orthorhombic In2GaAlSbAs3 (space group Pmm2) by PET-OMat-S (machine-learned potential) → compression modulus 51 GPa
D03 Ti3Nb by MACE-MPA-0 (machine-learned potential) → formation energy from the elements 0.06 eV/atom
SnGeSeTe (space group R3m), (11-20) surface, 4.2 Å film by PBE → E_vac − E_VBM 4.86 eV
L11 PtCu (space group R-3m), neutral Pt vacancy, 32-atom cell, Cu-rich by PBEsol → E_f 1.73 eV
trigonal AlGa2As3 (11-20) (space group P3m1), 4.0 Å film by HSE06@PBE → computed E_g 2.40 eV
orthorhombic WHf3Se8 (space group Pmm2) by rVV10 → density of states within about 0.4 eV of the Fermi energy 0.437 states/eV per atom
cementite (triiron carbide) (space group Pnma), (100) facet, 10.0 Å film by PBE → mean distance to the closest neighbouring atom 1.961 Å, separation of the film's two opposite outermost atomic planes 9.235 Å, shortest interatomic contact 1.835 Å
TiGeSi2C2Sn2 (space group P3m1) by HSE06 → net spin moment 0.30 μB per atom